First-principles data

V-doped Si3Ge (P-4m2, 6.25% of Ge sites substituted, 7.5×10²⁰ cm⁻³), periodically doped ordered alloy, neutral impurities, r2SCAN cell parameters from before doping, excluding SOC by LAK on r2SCAN geometries (remark: not checked against measurements) => first moment of the majority-spin V d-derived conduction-band level, measured from the VBM 1.43 eV, bottom of the majority-spin V d level in the conduction band, above the valence band edge 1.19 eV, upper band edge of the majority-channel V d states in the conduction band relative to the VBM 1.96 eV, filling fraction of the majority-spin V d state in the conduction band 0.0 %, PDOS weight on V of the majority-spin V-d conduction-band level 50 %